Simulation summary

α-cristobalite SiO2(101) with 4.9 Si-H per nm², etch step (*O)3SiH + HF(g) + NH3(g) → (*O)2SiHF + *OH + NH3(g) (HF breaking the Si-O back bond, with NH3 as the proton's relay), 1.63 nm² cell | r2SCAN+rVV10 (remark: the saddle covers only a later part of the step) | lower bound on the transition state's imaginary frequency: 281 cm-1
amorphous HfAl2O5, reaction Al-O + H2O → Al-OH + H-O of one molecule with one Al-O bond, at one 1.73 Å bond picked for a low transition state and for a low product, with the attacked Al bonded to 4 O, and the leaving O to 3 Al at angles of 116° and 125° to the bond | rev-vdW-DF2 on r2SCAN+rVV10 geometries (remark: the same calculation in r2SCAN+rVV10 missed its lab check on reaction energies; a learned potential made the glass; other bonds change too; the search is unsure in glasses with a metal; the molecule falls apart with next to no barrier; the attacked bond doesn't fully break) | reaction energy (from the free gas and the empty glass, negative if favourable): -0.58 eV
Hf2Si in I4/mcm, 0.2 at.% excess Hf | PBEsol + transition-state theory with r2SCAN vibrations (remark: the same calculation in r2SCAN missed its lab check on diffusion in compounds; a lower path may exist) | Arrhenius activation energy at 300 °C of the net-transport (not tracer) diffusivity of Hf (in the basal plane): 5.70 eV | log10 of the net-transport (not tracer) diffusivity of Hf in cm²/s at 100 °C (in the basal plane): -79.4 | log10 of the net-transport (not tracer) diffusivity of Hf in cm²/s at 300 °C (in the basal plane): -52.5 | log10 of the net-transport (not tracer) diffusivity of Hf in cm²/s at 400 °C (in the basal plane): -45.1
surface step cyclo[C(CH2CH3)(SiCl)CHCHCHCH]* → cyclo[C(CH2CH3)(Si)CHCHCHCH]* + Cl* on the Ru/Si-terminated CsCl-type RuSi(110) surface | harmonic transition-state theory on rev-vdW-DF2 (remark: this method missed its lab check on barriers) | log10 of the forward rate constant in s⁻¹ (200 °C): 3.7 | log10 of the forward rate constant in s⁻¹ (300 °C): 5.3 | log10 of the forward rate constant in s⁻¹ (400 °C): 6.4 | log10 of the backward rate constant in s⁻¹ (300 °C, per site at unit coverages): 10.7
clean m-HfO2(-111), reaction Hf* + 2 Al(C2H5)3(g) → [2 Al in Hf's place, with 2 C2H5 adsorbed]* + Hf(C2H5)4(g) at a top Hf atom (originally bonded to 6 O), 1.31 nm² cell | rev-vdW-DF2//r2SCAN+rVV10 (remark: not checked against measurements; a state may be metastable) | reaction energy of the conversion: -0.38 eV
Σ3 (111) symmetric tilt grain boundary about the [1-10] axis in CsCl-type RuAl, with Co substituting for Al, 1.62 solute atoms per nm² | LDA | magnetic moment of the Co solute: 1.17 μB
zinc-blende GaAs, interstitial Mo (Mo_i), charge 0 | r2SCAN (remark: such values missed their lab check, which had only other elements; one k-point can split like atoms by about 0.3 eV) | initial-state Ga 2p binding-energy shift from the perfect crystal (mean over 4 atoms 2.6 Å from the defect's centre): -0.26 eV | initial-state Ga 2p binding-energy shift from the perfect crystal (mean over 5 atoms 4.7 Å from the defect's centre): -0.01 eV
amorphous InGaZnO4 of low density (5.24 g/cm³), O atom (bonded to 2 In and 1 Ga at 1.88 to 2.14 Å), defect-free, quenched sample 6 | r2SCAN (remark: such values missed their lab check; a learned potential made the glass; the sign means little, as η is near 1) | quadrupole coupling C_Q of ¹⁷O: 3.98 MHz | field-gradient asymmetry η: 0.95
interstitial Ca atom in normal-density a-SiO2 generated by bond switching, charge +2, Fermi level at mid-gap, mean over cells' lowest sites | HSE06 on r2SCAN geometries (remark: not checked against measurements; the glass is a bond-switching model) | solution energy (against a free Ca atom): -4.08 eV
the gas-phase ligand exchange TiCl4 + SiH3N(CH3)2 → Ti(N(CH3)2)Cl3 + SiH3Cl | r2SCAN-D4//ωB97X-D3(BJ) (remark: not checked against measurements) | reaction enthalpy at 298 K: -11.3 kJ/mol
clean W(110), N atom (in C2H6N; bonded to 2 C, and to 2 W of the surface) of reacted Ta(NMe2)5 (split into C8H24N4Ta (on W) and C2H6N (on W)), coverage 0.88 per nm² | RPBE ΔSCF on r2SCAN+rVV10 geometries (remark: its lab check passed, but had no case like this; other products may be lower) | core-level N 1s binding energy (from the Fermi level, calibrated to one measured line): 398.97 eV
MoCl4 on Si-terminated tetragonal MoSi2(112) | optB88-vdW//rev-vdW-DF2 (remark: the same calculation in rev-vdW-DF2 missed its lab check) | adsorption energy (negative if bound): -2.69 eV | formation energy (against Mo(s), HCl(g) and H2(g)): -3.49 eV
decomposition of surface-bound CFO to surface-bound CF and oxygen adatom on Rh(111) | r2SCAN+rVV10//rev-vdW-DF2 (remark: the same calculation in rev-vdW-DF2 missed its lab check; the slab's lower magnetic state isn't used) | activation barrier from the adsorbed reactant: 1.56 eV
hydrogen-terminated Si(110) surface, reaction SnCl2(g) + H* → SnHCl2* (insertion in a surface bond) at a surface Si atom, 1.25 nm² cell | HSE06-D3(BJ)//r2SCAN+rVV10 with a CCSD(T) cluster correction (remark: not checked against measurements) | adsorption energy before reaction (negative if bound): -0.63 eV | reaction energy (from the separated reactants to the product): -0.49 eV
amorphous In2O3, In atom (bonded to 6 O at 2.06 to 2.61 Å), defect-free, quenched sample 4 | HSE06 on r2SCAN geometries (remark: such values missed their lab check, which had only other elements; a learned potential made the glass) | quadrupole coupling C_Q of ¹¹⁵In: 196 MHz
SiH2 on am-Al2O3 with a surface OH concentration of 7.2×10¹⁴ cm⁻², coverage 0.90 per nm², intact | rev-vdW-DF2//r2SCAN+rVV10 (remark: not checked against measurements; one small patch, and a learned potential made the glass; the surface is metastable, as it has a lower form; at best metastable, as a reacted form is lower in r2SCAN+rVV10; a bond of the surface opens) | adsorption energy (negative if bound): -1.90 eV
dipolar dissociation (DD) channel e⁻ + PH2F → H⁻ + [PHF]⁺ + e⁻ (gas phase) | PBE0-D3(BJ)//ωB97X-D3(BJ) (remark: not checked against measurements) | thermochemical threshold energy at 0 K: 12.12 eV
4H-SiC in P63mc, interstitial As | HSE06 (remark: a lower state may be missing; the guest may have taken a host atom's site; the host's gap may be too narrow; this method missed its lab check) | transition level above valence band (+2/+1): 1.36 eV | transition level below conduction band (+2/+1): 1.78 eV | transition level above valence band (+1/0): 1.84 eV | transition level below conduction band (+1/0): 1.30 eV | transition level above valence band (0/-1): 2.72 eV | transition level below conduction band (0/-1): 0.42 eV
nitrided SiO2 film on the Si(001) substrate, Si atom (bonded to 1 O at 1.63 Å, 1 F at 1.64 Å and 2 Si at 2.33 to 2.34 Å; bonded to the added F; 1.3 Å into the Si from the interface) at a regular Si-Si bond with added 2 F (charge 0; 1.3 Å into the Si from the interface) in a stack | HSE06 (remark: one small model of the interface) | intrinsic-atomic-orbital (IAO) charge of Si (ground state): 1.09 e
wurtzite Al0.67Sc0.33N with 4.17% In on the cation sublattice, stress-free, one quasi-random Al30Sc16In2N48 cell, single domain | HSE06 (remark: not checked against measurements) | piezoelectric constant e33: 2.47 C/m² | piezoelectric constant e31: -0.72 C/m² | piezoelectric constant e15: -0.24 C/m² | piezoelectric constant e31,f of a clamped film: -2.30 C/m²
one Zn atom replacing one Si atom 3.1 Å under the Si-terminated (011) face of PtSi, axes b < a < c | BEEF-vdW on rescaled rev-vdW-DF2 geometries (remark: the same calculation in rev-vdW-DF2 missed its lab check on pure metals) | substitution energy (Zn taken from solid Zn, Si returned to solid Si): -0.08 eV | segregation energy (from the like site 5.1 Å deep, negative if this site is favored): 0.06 eV
opening of the adsorbed cyclo[CCCHCHCH] ring into CHCHCHCC* on Si-terminated CoSi2(111) | harmonic transition-state theory on rev-vdW-DF2 (remark: this method missed its lab check on barriers) | log10 of the forward rate constant in s⁻¹ (200 °C): -3.0 | log10 of the forward rate constant in s⁻¹ (300 °C): -0.1 | log10 of the forward rate constant in s⁻¹ (400 °C): 1.9 | log10 of the backward rate constant in s⁻¹ (300 °C): 5.0
gas-phase reaction Pd(MeCp)2 → Pd(MeCp) + MeCp | CCSD(T)//PBE0-D3(BJ) (remark: not checked against measurements; a ground state's spin is unsure) | bond dissociation enthalpy at 298 K: 260.6 kJ/mol
amorphous Si3N4 with 4.3×10¹⁴ cm⁻² NH2 and 4.3×10¹⁴ cm⁻² NH, full inhibitor layer of butanethiol (bound by BuSH + NH2* → C4H9S* + NH3), 1.16 nm² cell, 2.6 molecules per nm² | HSE06-D3(BJ)//r2SCAN+rVV10 (remark: r2SCAN+rVV10 missed its lab check on layers' densities and losses; one patch of a glass that a learned potential made; the slab has a lower form; this layer may not form) | mean reaction energy per molecule: -0.54 eV | reaction energy of putting back the most weakly held molecule: -0.56 eV